La₃In₅O₁₂ (Ia3̄d, cubic) by DD-r2SCANH with spin-orbit coupling => theoretical band-gap energy 4.64 eV
Mg2Ge2SbP3 (C2) by G0W0 with spin-orbit coupling => theoretical band-gap energy 1.76 eV
dolomite-type BaSn(BO₃)₂ by hybrid DFT (HSE06) => theoretical band-gap energy 5.72 eV
Ti₃GeO₈ (C222, orthorhombic) by r2SCANh => theoretical band-gap energy 3.69 eV